DFT results

CaC2-I (I4/mmm), (110) surface, 16.2 Å film / PBEsol+D3 (remark: doubtful: it includes the strain energy of another functional's geometry) / surface energy γ: 0.57 J/m²
(010)-oriented TiWO4 surface (#65), 10.4 Å slab / PET-MAD-S 1.6 (machine-learned potential) / surface energy γ: 1.02 J/m²
HInO2 (Pmn21), (100) surface, 10.0 Å film / PW91 (remark: doubtful: it includes the strain energy of another functional's geometry) / surface energy γ: 1.20 J/m²
Ta2O5 (Cmmm), (010) surface, 12.9 Å film / MACE-MPA-0 (machine-learned potential) / surface energy γ: 0.69 J/m²
(100)-oriented MoGeSi surface (#62), 9.3 Å slab / DFT (PBEsol) / surface energy γ: 2.29 J/m²
(001)-oriented monoclinic GaInO3 surface (#12), 17.7 Å slab / DFT (PBEsol) / surface energy γ: 1.45 J/m²
NaAgClBr (R3m), (11-20) surface, 8.3 Å film / DFT-LDA (remark: doubtful: it includes the strain energy of another functional's geometry) / surface energy γ: 0.32 J/m²
(11-20)-oriented LuYO3 surface (#164), 5.4 Å slab / PET-OMAD-S (machine-learned potential) / surface energy γ: 1.36 J/m²
(100)-oriented rutile germanium oxide surface (#136), 11.0 Å slab / DFT-LDA / surface energy γ: 1.41 J/m²
(100)-oriented Si2CGe surface (#31), 9.7 Å slab / DFT (PBE) (remark: doubtful: it includes the strain energy of another functional's geometry) / surface energy γ: 0.48 J/m²
FeCoPtNi (P4mm), (110) surface, 3.7 Å film / r2SCAN meta-GGA (remark: doubtful: it includes the strain energy of another functional's geometry) / surface energy γ: 2.20 J/m²
Hf2S (P63/mmc), (10-10) surface, 5.9 Å film / SevenNet-0 (machine-learned potential) / surface energy γ: 1.52 J/m²
(100)-oriented Al2Ga surface (#12), 14.0 Å slab / DFT-LDA (remark: doubtful: it includes the strain energy of another functional's geometry) / surface energy γ: 0.84 J/m²
(11-20)-oriented Cd2AsBr surface (#156), 4.2 Å slab / DFT (PBEsol) / surface energy γ: 0.27 J/m²
PdNi5 (C2/m), (100) surface, 7.5 Å film / r2SCAN meta-GGA (remark: doubtful: it includes the strain energy of another functional's geometry) / surface energy γ: 2.22 J/m²
gupeiite (triiron silicide), (110)-oriented surface, 7.9 Å slab / PW91 (remark: doubtful: it includes the strain energy of another functional's geometry) / surface energy γ: 2.21 J/m²